MoSi₂ [I4/mmm], C11b-type, [111] tensile loading, transverse and shear stresses relaxed
functional: DFT (r2SCAN)
remark: past the first instability in r2SCAN
lowest vibrational frequency of a small supercell strained 12.5% in tension (rigid translations removed, imaginary shown as negative): -1.13 THz
lowest vibrational frequency of a small supercell strained 15% in tension (rigid translations removed, imaginary shown as negative): -2.32 THz

Ga₂O₃ in the amorphous state, O atom (bonded to 3 Ga at 1.86 to 1.92 Å) (the lower in coupling of 2 such), melt-quench model no. 3, without defects
functional: r²SCAN with semicore states
remark: such values missed their lab check; a learned potential made the glass
¹⁷O quadrupole coupling constant (C_Q): 3.29 MHz